Simulation summary

Q: What does CCSD(T)//ωB97X-D3(BJ) give for the gas-phase dissociative electron attachment e⁻ + BMe2(OSiH3) → BMe2⁻ + SiH3O (remark: not checked against measurements)?
A: The thermochemical threshold energy at 0 K is 6.32 eV.

Q: What does r2SCAN+rVV10 give for the reaction O-H* + SiMe2(NMe2)2 → O-SiMe2(NMe2)* + HNMe2 (first ligand exchange) on hydroxylated m-HfO$_{2}$(-111) (2.3 terminal OH nm⁻², 2.3 bridging OH nm⁻²) (1.31 nm² cell) (remark: this method missed its lab check on barriers; a higher saddle may lie on the way; a lower path may exist; the barrier may be largely the molecule's release from another site)?
A: The activation barrier (from the adsorbed state) is 1.03 eV, the transition-state energy (relative to the separated reactants) is -0.37 eV and the overall barrier (largest rise from any state to a later one, desorption included) is 1.03 eV.

Task: estimate the PBEsol on HSE06 geometries result for As$_{N}$ in aluminium nitride (charge +2, spin 1, about Cs symmetry).
Answer: net spin on all the Al atoms 0.28 electrons, net spin on all the As atoms 0.84 electrons and net spin on all the N atoms 0.88 electrons

Q: What does optB88-vdW//rev-vdW-DF2 give for the formation of MoO$_{2}$(NH$_{2}$)* and HCl* from MoO$_{2}$(NH$_{2}$)Cl* and H* on the (001) facet of β-Mo$_{2}$N terminated by both molybdenum and nitrogen (remark: the same calculation in rev-vdW-DF2 missed its lab check; probably too high; only an estimate, as no saddle converged; the top lies below the separated reactants or products)?
A: The activation barrier from the separately adsorbed reactants is 2.34 eV.

Task: estimate the harmonic transition-state theory on optB88-vdW//rev-vdW-DF2 result for CH$_{3}$N* → CH$_{3}$* + N* on the Si-terminated tetragonal WSi$_{2}$(112) surface (remark: the same calculation in rev-vdW-DF2 missed its lab check on barriers).
Answer: log10 of the forward rate constant in s⁻¹ (200 °C) -5.8, log10 of the forward rate constant in s⁻¹ (300 °C) -2.3, log10 of the forward rate constant in s⁻¹ (400 °C) 0.2 and log10 of the backward rate constant in s⁻¹ (300 °C, per site at unit coverages) -10.9

Q: What does DD-r2SCAN give for P$_{O}$ in low quartz (silicon(IV) oxide) (net spin 1 μB at charge 0 and 0 μB at charge -1)?
A: The mass-weighted displacement ΔQ between the charge states (0/-1) is 1.72 amu^½ Å and the largest displacement of an atom between the charge states (0/-1) is 0.11 Å.

Q: What does ωB97M-V//PBE0-D3(BJ) give for the gas-phase reaction Rh(acac)(cod) → Rh(acac) + cod (acac: acetylacetonate, cod: 1,5-cyclooctadiene) (remark: not checked against measurements; unsure, as CCSD(T) disagrees; spin-contaminated; a ground state's spin is unsure)?
A: The reaction enthalpy at 298 K is 349.4 kJ/mol.

Task: estimate the r2SCAN result for an O atom (bonded to 2 In and 1 Ga; 3.67 Å from the defect) at an O vacancy holding one H (charge -1; as H on metal; the missing O was bonded to 1 In, 1 Ga and 2 Zn; nearest metals Ga at 2.0 Å, In at 2.1 Å, Zn at 2.3 Å, Zn at 2.4 Å and In at 3.6 Å) in amorphous InGaZnO$_{4}$ (remark: such values missed their lab check; a learned potential made the glass; it may ionize in a larger cell; metals trap two of the electrons, and in HSE06 such forms are almost never as stable as charge +1).
Answer: quadrupole coupling C_Q of ¹⁷O 5.40 MHz and field-gradient asymmetry η 0.62

Task: estimate the rev-vdW-DF2 result for phosphorus replacing one silicon atom 2.8 Å beneath the C54-phase TiSi$_{2}$(131) surface terminated by silicon and titanium (axes a < b < c) (remark: this method missed its lab check on pure metals).
Answer: substitution energy (P taken from gaseous PH3 minus 3/2 H2, Si returned to solid Si) -0.78 eV and segregation energy (from the like site 4.6 Å deep, negative if this site is favored) 0.00 eV

Q: What does HSE06 give for N_O in amorphous In-Ga oxide (In:Ga = 3:1) (mean over 5 sites with 3 In + 1 Ga around the replaced O) (remark: a learned potential made the glass; not checked against measurements, and a related check on crystals missed; a single hole may be bound too weakly)?
A: The transition level below conduction band (+1/0) is 0.26 eV, the transition level below conduction band (0/-1) is 0.86 eV, the transition level above valence band (+1/0) is 2.02 eV and the transition level above valence band (0/-1) is 1.42 eV.

Task: estimate the r2SCAN-D4//ωB97X-D3(BJ) result for the gas-phase dissociative ionization e⁻ + Ta(SH)4 → Ta(SH)3 + SH⁺ + 2 e⁻ (remark: not checked against measurements; a ground state's spin is unsure).
Answer: thermochemical threshold energy at 0 K 14.20 eV

Q: What does r2SCAN give for tetragonal (P42/nmc) ZrO2 with B on 6.25% of the cation sites and compensating vacancies on 1.56% of the O sites (stress-free, one quasi-random Zr30B2O63 cell) (remark: the same calculation in r2SCAN+rVV10 missed its lab check; the tetragonal cell is distorted, and is tetragonal only on average)?
A: The energy relative to the polar Pca21 phase is -23.8 meV per formula unit.